First-principles data

crystal; system; theory; remark; result
SiO2 on Si(110); Si dangling bond (backed by three Si, a centre of the Pb family) with N in place of the Si near the interface, 0.8 Å from interface 2 on the Si side; HISS; "one site in one model; not checked against measurements"; passivation reaction energy (negative if exothermic) exchanging atoms with N2 molecules and Si (Fermi level at mid-gap of Si) -1.51 eV
SiO2/Si0.75Ge0.25(110) strained to Si; Si dangling bond (backed by three Si, a centre of the Pb family) with N in place of the Si near the interface, 1.0 Å from interface 1 on the Si0.75Ge0.25 side; HSE06 hybrid DFT; "one site in one model; not checked against measurements"; passivation reaction energy (negative if exothermic) exchanging atoms with N2 molecules and Si (Fermi level at mid-gap of Si0.75Ge0.25) -1.25 eV